At the DFT (LDA) level, As1 Ga1 In1 P1 (space group Cm) (remark: doubtful: the gap is so narrow that the bands may be crossed or inverted) shows a calculated minimum direct band gap of 0.104 eV.
At the TPSSh level, La1 Na2 Se4 Y1 (space group P2/m) shows a calculated minimum direct band gap of 2.675 eV.
At the DFT-HSE06 level, N4 Nb1 O2 Ta1 Y2 (space group Pm) shows a calculated minimum direct band gap of 3.548 eV and a hole effective mass (harmonic mean over directions) of 0.879 m₀.
At the MGGAC level, Mg2 Pb2 Se5 Sn1 (space group I4/mmm) (under an applied pressure of 4 GPa) shows a calculated minimum direct band gap of 0.355 eV.
According to M11, La1 O2 Rb1 (space group R-3m) has a calculated minimum direct band gap of 9.716 eV.
According to WC, F1 K3 Te1 (space group Pm-3m) has a calculated minimum direct band gap of 2.408 eV.
At the DSH level, Br6 Mg1 Sr2 (space group C2/m) shows a calculated minimum direct band gap of 5.687 eV.
According to DFT-HSE06, Mn2 Na3 O6 Sb1 (space group C2/m) has a calculated minimum direct band gap of 2.722 eV and a maximum site-projected spin moment of 4.564 Bohr magnetons.
As measured, HgSe (F-43m) has a band gap of 0.0 eV (zero-gap material). At the DFT-r2SCAN level, mercury selenide (space group P3₂21) shows a calculated minimum direct band gap of 1.295 eV.
According to DFT-HSE06, ordered CdS₀.₄Se₀.₆ (space group I4/mmm) (ε_[001] = -3.6%, uniaxial) has a calculated minimum direct band gap of 1.274 eV.
At the DFT-HSE06 level, cubic potassium hexabromotellurate (space group Fm-3m) (ε_[001] = -3%, uniaxial) shows a calculated minimum direct band gap of 2.865 eV, a hole effective mass (harmonic mean over directions) of 1.236 m₀, an energy difference ΔE with respect to the unstrained lattice of 1.080 meV per atom and a uniaxial stress σ (positive in tension) of -0.311 GPa.
As measured, Y2O3 (cubic, Ia-3) at ambient pressure has a band gap of 5.6 eV. According to DFT-r2SCAN, Gd2S3-type Y2O3 (space group Pnma) (at 5 GPa) has a calculated minimum direct band gap of 3.239 eV.
According to r2SCAN50, Au1 Rh1 S2 (space group P2/c) (remark: doubtful) has a calculated minimum direct band gap of 3.344 eV.
According to mBEEF, HfZrTiS6 (space group Cm) has a calculated minimum direct band gap of 0.878 eV.
According to DFT-HSE06, Ba1 Ca1 O6 Zr2 (space group P4/mmm) (keeping the BaCaTi₂O₆ lattice) has a calculated minimum direct band gap of 5.188 eV.
At the DFT-HSE06 level, NaZn4As3 (space group R-3m) (-0.8% uniaxial strain along [11-20]) shows a calculated minimum direct band gap of 0.823 eV, an energy difference ΔE with respect to the unstrained lattice of 0.659 meV per atom and a uniaxial stress σ (positive in tension) of -0.858 GPa.